When ScNi2Pd (P4/mmm) is calculated with DFT (r2SCAN), the interband imaginary permittivity ε″ at 0.5 eV is 19, the interband imaginary permittivity ε″ at 0.75 eV is 22, the interband imaginary permittivity ε″ at 1 eV is 17, the interband imaginary permittivity ε″ at 1.25 eV is 19, the interband imaginary permittivity ε″ at 1.5 eV is 27 and the interband imaginary permittivity ε″ at 2 eV is 35.